Calculated properties

According to GGA-PBEsol, TiRe (space group Pm-3m) has a modulus of rigidity of 88 GPa and an elastic modulus (E) of 236 GPa. According to r²SCAN+rVV10, the Tl4BrCl3 (111) surface (space group Im-3m) has an E_surf of 0.31 J/m2.